Simulation summary

compound, space group, case, theory, mean atomic volume [Å³ per atom]
C8H5BrN4, P-1, at 3 GPa, r2SCAN+D3(BJ), 9.7
C2H6Cl2SO, P21, at 6 GPa, r2SCAN+D3(BJ), 9.8